Simulation summary

| Crystal | Space group | Case | Theory | Result |
|---|---|---|---|---|
| orthorhombic Ca2Cu4SiGeS8 | Amm2, #38 | - | DFT-PBEsol | conduction-band effective mass 0.27 m₀ |
| orthorhombic Al2GaCo | Cmcm, #63 | -2% (010) biaxial strain | DFT-r2SCAN | distance from Al to its farthest first-shell neighbor 2.406 Å; out-of-plane strain normal to (010) 1.463 % |